Ti₂Fe₃Ge₂ (No. 160), Os_Fe defect (site 2 of 3), substitution level 1/12; PBEsol+DMFT; largest lasting moment of a d shell in the paramagnet 0.996 μB; largest instantaneous moment of a d shell 1.946 μB
CuAsF₅ (No. 15); r2SCAN+D3(BJ) (remark: not the ground state); largest spin moment on one atom 0.788 μB
TiTa₂Ge₆ (No. 21), (001) face, 13.5 Å thick layer; PET-OMAD-S (machine-learned potential); surface energy 1.83 J/m2
Ca5GaGe2 (I4/mcm), Sb substituting for Ge, 1 in 8; DFT-HSE06 (remark: doubtful: it includes the strain energy of another functional's geometry); substitution energy -0.85 eV
Ag₂SiTe₃ (No. 14); DFT-r2SCAN; formation energy -0.10 eV/atom
Pb₃SeTe₂ (No. 59), (010) face, 12.7 Å thick layer; HSE12; calculated smallest direct gap 1.639 eV
Cs₂TaOCl₅ (No. 107), neutral Cuᵢ defect, supercell size: 36 atoms; DFT-r2SCAN; calculated widest gap near the Fermi level 2.473 eV; calculated gap between filled and empty levels 0.000 eV
potassium manganese trichloride (No. 11), (001) face, 8.0 Å thick layer; EV93 (remark: not the ground state); largest spin moment on one atom 4.461 μB
Zr2TiGe2 (P4/mbm), (101) surface, 11.6 Å film; OFR2 (remark: doubtful: it includes the strain energy of another functional's geometry); surface energy 2.15 J/m2
RbNaZnS₂ (No. 15), Cu_Zn defect, substitution level 1/6; DFT (LDA) (remark: doubtful: it includes the strain energy of another functional's geometry); substitution energy 1.79 eV
Bi3Sb2S (C2/m); DFT-PBEsol; bulk modulus 61 GPa
Bi₄As₃ (No. 166), neutral Cᵢ defect, supercell size: 28 atoms; DFT-r2SCAN; density of states within about 0.4 eV of the Fermi level 0.473 states/eV per atom
Ge₈SnSe₇ (No. 6), pair arrangement: intermediate; SCAN+rVV10 (remark: doubtful: it includes the strain energy of another functional's geometry); interaction energy of the pair (negative for attraction) -0.882 eV
V₅Se₄ (No. 87); rMS-RPBEl; density of states within about 0.4 eV of the Fermi level 0.698 states/eV per atom
Ta2CrS6 (C2/m), neutral S vacancy (next to 1 Cr and 2 Ta), 36-atom cell, from the pure elements; rVV10; formation energy 2.33 eV
LaCuS₂ (No. 62), (100) face, 7.2 Å thick layer; vdW-DF-C09; electron affinity 3.09 eV